Within transition-state theory on HSE06-D3(BJ)//r2SCAN+rVV10, the reaction O-H* + CoCp(CO)2 → O-Co(CO)2* + CpH (CoCp(CO)2 = dicarbonyl(cyclopentadienyl)cobalt) at a full inhibitor layer of acetic acid (bound by AcOH + OH* → C2H3O2* + H2O; 0.7 per nm²) on methyl-terminated amorphous SiO2 with residual OH (2.8 Si-CH3 and 1.4 OH per nm²), a model of SiOCH (1.45 nm² cell, gas at 10 Pa) (remark: not checked against measurements; one patch of a glass that a learned potential made; the slab may have a lower form; with estimated vibrations) is found to have a log10(k/s⁻¹) from the adsorbed state at 250 °C of -13.7. Within transition-state theory on rev-vdW-DF2//r2SCAN+rVV10, the reaction [C5H14NSi]* + NiCp2 → C5H5* + [C5H14NSi]Ni(C5H5)* (NiCp2 = bis(cyclopentadienyl)nickel) at a full inhibitor layer of (dimethylamino)trimethylsilane (bound by SiMe3(NMe2) → SiC5H14N* + ½ H2; 1.9 per nm²) on clean (0001) facet of Ru (1.57 nm² cell, gas at 10 Pa) (remark: not checked against measurements; from a constrained structure, not a true saddle; with estimated vibrations) is found to have a log10(k/s⁻¹) from the adsorbed state at 250 °C of -20.6. Within transition-state theory on rev-vdW-DF2//r2SCAN+rVV10, the reaction Hf(MeCp)2Me2 → C14H19Hf* + H* (by C-H scission, with the H going to the surface's N; Hf(MeCp)2Me2 = dimethylbis(methylcyclopentadienyl)hafnium) on bare TiN(100) surface (1.78 nm² cell, gas at 10 Pa) (remark: this method missed its lab check on sticking probabilities; with estimated vibrations) is found to have a log10(k/s⁻¹) from the adsorbed state at 250 °C of 1.8. The reaction Hf(NMe2)4 → Hf(NMe2)3* + NMe2* (Hf(NMe2)4 = tetrakis(dimethylamido)hafnium) at a full inhibitor layer of butyltrihydroxysilane (bound by Si(nBu)(OH)3 → SiC4H11O3* + ½ H2; 5.4 per nm²), less one molecule per cell, on bare W(110) (1.48 nm² cell, gas at 10 Pa) was studied in transition-state theory on rev-vdW-DF2//r2SCAN+rVV10 (remark: not checked against measurements; from a constrained structure, not a true saddle; the inhibitors move aside, over an unknown barrier; the reference layer relaxed to a lower form; with estimated vibrations), where its log10(k/s⁻¹) from the adsorbed state at 250 °C equals -46.2. Within transition-state theory on ωB97M-V//r2SCAN+rVV10, the reaction [CH3S]* + HfCl4 → Cl* + [CH3S]HfCl3 at a full inhibitor layer of methanethiol (bound by MeSH + OH* → CH3S* + H2O; 3.3 per nm²), less one molecule per cell, on amorphous HfO2 film surface with an areal OH density of 6.7/nm² (1.19 nm² cell, gas at 10 Pa) (remark: not checked against measurements; from a constrained structure, not a true saddle; one patch of a glass that a learned potential made; the true top may be higher; with estimated vibrations) is found to have a log10(k/s⁻¹) from the adsorbed state at 250 °C of 5.4 and a log10 of the reactive sticking coefficient at 250 °C of 0.0. The reaction [C6H5N]H* + Al(iBu)3 → [C6H5N]Al(iBu)2* + isobutane (Al(iBu)3 = triisobutylaluminium) at a full inhibitor layer of aniline (bound by aniline → C6H6N* + ½ H2; 5.4 per nm²) on bare Cu(111) (1.48 nm² cell, gas at 10 Pa) was studied in transition-state theory on rev-vdW-DF2//r2SCAN+rVV10 (remark: not checked against measurements; a lower path may exist; from a constrained structure, not a true saddle; with estimated vibrations), where its log10(k/s⁻¹) from the adsorbed state at 250 °C equals -48.2.